Calculations on Tl2B2Se7 (C2/c) with derived from G0W0@r²SCAN yield a calculated minimum direct G0W0 band gap without excitonic effects of 2.54 eV.